First-principles data

We ran HSE06 hybrid DFT on the (100) surface of YMnFeSi2 [I-4m2] (7.7 Å film) and found that its net magnetization is 1.15 μB/atom.

When a (110) film of Y8RuCu2 (about 10 Å thick (on the ordered crystal's own axes), with La for the outermost Y) is calculated with HSE06 hybrid DFT, the net magnetization is 0.15 μB/atom.